clean Ru(0001) surface, O atom (bonded to H and C, and to Ru of the surface) of intact adsorbed BuOH, coverage 0.99 × 10¹⁴ cm⁻² by PBEsol ΔSCF on r2SCAN+rVV10 geometries (remark: not checked against measurements) -> core-level O 1s binding-energy shift (relative to O bonded to H and C in gaseous BuOH, after adding the adsorbate-free surface's work function) -0.60 eV
gas-phase ion-pair formation e⁻ + HfEtCl3 → HfCl3⁻ + C2H5⁺ + e⁻ by r2SCAN-D4//ωB97X-D3(BJ) (remark: not checked against measurements) -> thermochemical threshold energy at 0 K 10.16 eV
m-ZrO<sub>2</sub>, zirconium-site magnesium (Mg<sub>Zr</sub>), q = 0 by r²SCAN (remark: such values missed their lab check) -> initial-state O 1s binding-energy shift from the perfect crystal (one atom 2.0 Å from the defect's centre) -0.43 eV, initial-state O 1s binding-energy shift from the perfect crystal (one atom 2.1 Å from the defect's centre, the 3rd highest in value of 3 sorts there) -0.42 eV, initial-state O 1s binding-energy shift from the perfect crystal (one atom 2.1 Å from the defect's centre, the 2nd highest in value of 3 sorts there) -0.27 eV, initial-state O 1s binding-energy shift from the perfect crystal (one atom 2.1 Å from the defect's centre, the highest in value of 3 sorts there) 1.89 eV, initial-state O 1s binding-energy shift from the perfect crystal (one atom 2.3 Å from the defect's centre, the lower in value of 2 sorts there) -0.37 eV, initial-state O 1s binding-energy shift from the perfect crystal (one atom 2.3 Å from the defect's centre, the higher in value of 2 sorts there) 2.25 eV
Li2BaSi [Pmmn], r2SCAN structure, axes a < c < b by PBEsol + Boltzmann transport with a constant relaxation time (remark: the same calculation in r2SCAN missed its lab check on Hall coefficients for a constant mean free path; the mean Hall coefficient's sign depends on the scattering that is assumed; so anisotropic that a polycrystal's value can lie far from the mean) -> ordinary weak-field Hall coefficient at 295 K (negative if electron-like) (field along a) -55.3 ×10⁻¹⁰ m³/C, ordinary weak-field Hall coefficient at 295 K (negative if electron-like) (field along b) -54.5 ×10⁻¹⁰ m³/C, ordinary weak-field Hall coefficient at 295 K (negative if electron-like) (field along c) 83.7 ×10⁻¹⁰ m³/C, ordinary weak-field Hall coefficient at 295 K (negative if electron-like) (averaged over directions) -8.74 ×10⁻¹⁰ m³/C
β-Si<sub>3</sub>N<sub>4</sub>(0001) termination carrying 6.0 NH<sub>2</sub> + 6.0 NH per nm², surface N atom (bonded to 2 H and Si, and to Al of the adsorbate; donating an H bond to N; level with the adsorbate-free surface's top heavy atom; one of 2 alike) beside the adsorbed product of the step N-H* + AlMe2Cl → N-AlMeCl* + CH4, coverage 0.67 × 10¹⁴ cm⁻² by PBEsol ΔSCF on r2SCAN+rVV10 geometries (remark: its lab check passed, but had no case like this; the product may have lower forms) -> core-level N 1s binding energy (from the vacuum level of the adsorbate-free surface, calibrated to one measured line) 402.77 eV, core-level N 1s binding-energy shift (relative to the substrate's own line) 2.22 eV
hydroxylated m-HfO<sub>2</sub>(-111) with 2.3 terminal OH, 2.3 bridging OH and 2.3 H<sub>2</sub>O per nm², O atom (in C2H3O2; bonded to C, and to Hf of the surface) of reacted acetic acid (split into C2H3O2 (on Hf) and H (on O)), coverage 0.76 × 10¹⁴ cm⁻² by HSE06 ΔSCF on r2SCAN+rVV10 geometries (remark: its lab check passed, but had no case like this; other products may be lower) -> core-level O 1s binding energy (from the vacuum level of the adsorbate-free surface, calibrated to one measured line) 536.59 eV, core-level O 1s binding-energy shift (relative to the substrate's own line) 1.86 eV
low-density a-InGaZnO<sub>4</sub> model with ρ = 4.75 g·cm⁻³, In atom (bonded to 5 O; 2.95 Å from the defect) at interstitial H (charge +1; as a hydroxyl; nearest metals Ga at 2.5 Å, Ga at 2.5 Å, Zn at 2.6 Å, In at 2.9 Å and In at 3.2 Å) by r²SCAN (remark: not checked against measurements; a learned potential made the glass; the structure isn't a minimum in HSE06; without the cell's charged background, about 0.2 eV higher per unit of positive charge; with the core hole its sign may differ) -> initial-state In 1s binding-energy shift (relative to its element's mean in the defect-free film) 0.36 eV, initial-state In 1s binding-energy shift (relative to the same atom without the defect) 0.17 eV
2L-HfSe<sub>2</sub> (antiparallel, AbC AcB → AbC BaC sliding), out-of-plane pressure of 1 GPa, stacking labeled bottom to top, anions in uppercase by r2SCAN+rVV10 (remark: not checked against measurements) -> 2D elastic constant C11 of one layer 78.9 N/m, 2D elastic constant C12 of one layer 14.5 N/m
MoC (molybdenum carbide) [P-6m2, hexagonal], interstitial cobalt diffusion by r²SCAN -> Bader charge of Co (in the lowest state) -0.15 e, magnetic moment of Co (in the lowest state) 0.0 μB, relaxation volume (in the lowest state) 13.2 Å³, shortest Co-C distance (in the lowest state) 1.83 Å, shortest Co-Mo distance (in the lowest state) 2.32 Å
V_O defect in the interface region of a-ZrO<sub>2</sub> on a-SiO<sub>2</sub>, d = 2.7 Å from interface 1 into a-ZrO<sub>2</sub>, local coordination 3 × Zr by HSE (remark: one site in one model; the glass itself may hold the carrier; includes a wider rearrangement of the stack; not converged with the cell's size; this method missed its lab check) -> transition level above valence band of amorphous ZrO2 (+1/0) 4.66 eV, transition level below conduction band of amorphous ZrO2 (+1/0) 0.40 eV, transition level above valence band of amorphous SiO2 (+1/0) 5.39 eV, transition level below conduction band of amorphous SiO2 (+1/0) 2.08 eV
Al [Fm-3m, cubic], Al di-vacancy by GGA-PBEsol (remark: the same calculation in r2SCAN missed its lab check on diffusion in compounds, but not in pure metals) -> migration barrier 0.32 eV, activation energy of diffusion, formation plus migration 1.85 eV, migration barrier counted from the lowest metastable state on its path 0.25 eV
the reaction CH3CH* → CH3* + CH* on Pt(111) by RPBE//rev-vdW-DF2 (remark: not checked against measurements) -> reaction energy (each species adsorbed separately) -0.34 eV
gas-phase dissociative ionization e⁻ + MoF5(NHtBu) → MoF5 + NHtBu⁺ (rearranged) + 2 e⁻ by r2SCAN-D4//ωB97X-D3(BJ) (remark: not checked against measurements) -> thermochemical threshold energy at 0 K 7.42 eV
isolated neutral Ca–Ag atom pair, lowest potential curve found, separated-atom asymptote set to zero by scalar-relativistic ωB97M-V (remark: not checked against measurements) -> interaction energy (0.6 Å apart) 957.6 eV, interaction energy (0.7 Å apart) 551.9 eV, interaction energy (0.8 Å apart) 324.4 eV, interaction energy (0.9 Å apart) 199.0 eV, interaction energy (1 Å apart) 126.8 eV, interaction energy (1.1 Å apart) 82.81 eV
reaction Rh(C2H4)2Cp(g) + 18 HCOOH(g) → Rh(s) + 27 CO(g) + 31/2 H2(g) + 9 H2O(g) by ωB97M-V with measured sublimation enthalpies (remark: this method missed its lab check) -> reaction enthalpy at 298 K 15.88 eV
wurtzite GaN, gallium-site silicon adjacent to a gallium vacancy (Si<sub>Ga</sub>–V<sub>Ga</sub>), charge 0, spin 1, about C1 symmetry, nucleus: Ga with 4 N at 1.93 to 1.95 Å, 1.93 Å from the atom with the most spin by DD-PBE0 on HSE06 geometries (remark: the ground state is unsure; the isotropic part lacks core polarization) -> isotropic ⁶⁹Ga hyperfine coupling a -46.1 MHz, axial ⁶⁹Ga hyperfine coupling b (A∥ = a + 2b) 1.77 MHz